DFT results

WIr8 [I4/mmm, No. 139] / vdW-DF3-opt1 (remark: doubtful: it includes the strain energy of another functional's geometry) / energy of formation: -0.16 eV/atom
Sc8C4S2TeSe [Imm2] / BEEF-vdW (remark: doubtful: it includes the strain energy of another functional's geometry) / energy of formation: -1.20 eV/atom
CdHgZn2Sn4Sb8 [C2] / PBEsol / energy of formation: 0.03 eV/atom
ScNi2Cu4 [I4/mmm, No. 139] / r2SCAN / energy of formation: -0.13 eV/atom
Rh4NiSi2 [R-3m, No. 166] / r2SCAN+rVV10 (remark: doubtful: it includes the strain energy of another functional's geometry) / energy of formation: -0.61 eV/atom
KHTe [P1, No. 1] / SevenNet-0 (machine-learned potential) (remark: doubtful) / energy of formation: -0.57 eV/atom
Pt3TeS4Se [R3, No. 146], sheet, 1 layer / vdW-DF-cx (remark: doubtful: it includes the strain energy of another functional's geometry) / energy of formation: -0.27 eV/atom
Ni3Pt3Al2 [Fmmm, No. 69] / HSE06 (remark: doubtful: the cell isn't fully relaxed) / energy of formation: -0.79 eV/atom
Au6Ag2Ge [Cmmm, No. 65] / r2SCAN+SOC / energy of formation: 0.04 eV/atom
cryolite-type Na3ScF6 / HSE06 / energy of formation: -3.41 eV/atom
IrNiO4 [P2/c] / LDA (remark: doubtful: it includes the strain energy of another functional's geometry) / energy of formation: -1.14 eV/atom
TiGeN2O [Cc, No. 9] / PBEsol / energy of formation: -1.21 eV/atom
Pb2OF2 [P42/nmc, No. 137] / r2SCAN+rVV10 / energy of formation: -2.07 eV/atom
W3Mo3Al2 [R32, No. 155] / HSE06 (remark: doubtful: it includes the strain energy of another functional's geometry) / energy of formation: -0.15 eV/atom
MgGa5O8 [F-43m, No. 216] / LDA (remark: doubtful: it includes the strain energy of another functional's geometry) / energy of formation: -2.21 eV/atom
LiAgScAlSe4 [I-4, No. 82] / BEEF-vdW / energy of formation: -1.05 eV/atom
Cd4HgS4Te [Cm, No. 8] / r2SCAN+rVV10 (remark: doubtful: it includes the strain energy of another functional's geometry) / energy of formation: -0.66 eV/atom
Ti6Ru4CuRh [I4/mmm] / vdW-DF-C09 (remark: doubtful: it includes the strain energy of another functional's geometry) / energy of formation: -0.67 eV/atom
La2PtPd [R-3m, No. 166] / r2SCAN / energy of formation: -1.02 eV/atom
Ca2NbN3 [C2/c, No. 15] / HSE06 / energy of formation: -1.27 eV/atom
Ru6NiCu2Al5 [P4mm] / PBEsol / energy of formation: -0.31 eV/atom
TaNbPdS6 [Cm] / rVV10 / energy of formation: -0.95 eV/atom
KRuO3 [R-3m] / r2SCAN / energy of formation: -1.34 eV/atom
Ca6TiO8 [Fm-3m] / SevenNet-l3i5 (machine-learned potential) / energy of formation: -3.01 eV/atom
Rh2Pt [I4/mmm, No. 139] / HSE06 (remark: doubtful: it includes the strain energy of another functional's geometry) / energy of formation: -0.02 eV/atom
Nb3MoN4 [Amm2, No. 38] / r2SCAN / energy of formation: -1.16 eV/atom
Pb3Sn3Te5Se [C2/m, No. 12] / MACE-MPA-0 (machine-learned potential) / energy of formation: -0.39 eV/atom
Cu2CoBr4 [I-42m, No. 121] / PBEsol / energy of formation: -0.37 eV/atom
Ta2VCo3 [P63/mmc, No. 194] / PBEsol / energy of formation: -0.32 eV/atom
Sc4Te5Se [C2, No. 5] / r2SCAN / energy of formation: -1.49 eV/atom
Sc3Mn2PdGe3 [Amm2, No. 38] / r2SCAN (remark: not the ground state; doubtful) / energy of formation: -0.81 eV/atom
Hf2ZrTi5N8 [R3m, No. 160] / r2SCAN+SOC (remark: doubtful: it includes the strain energy of another functional's geometry) / energy of formation: -1.89 eV/atom